Compound & Space group & experiment & Method & Result \\
\hline
orthorhombic Al$_{2}$ScTaO$_{7}$ & Cmmm & - & DFT (PBE) & density ρ 5.369 g/cc; average nearest-neighbor distance 1.936 angstrom; unit-cell edge length a 6.634 angstrom; lattice constant b 9.898 angstrom; c-axis lattice parameter 3.692 angstrom; mean distance between the aluminum site and the 6 closest atoms 2.076 angstrom \\
dhcp Al & - & Al (fcc, Fm-3m): density 2.698 g/cm³ (298 K) & DFT (PBEsol) & density ρ 2.759 g/cc; average nearest-neighbor distance 2.836 angstrom; unit-cell edge length a 2.836 angstrom; c-axis lattice parameter 9.326 angstrom; mean distance between the aluminum site and the 12 closest atoms 2.843 angstrom \\